Computed values

boron nitride in No. 42 (uniaxial [100] strain of -1.2%) was studied in DFT-HSE06 (remark: doubtful: it includes the strain energy of another functional's geometry), where its elastic strain energy equals -0.051 meV atom⁻¹.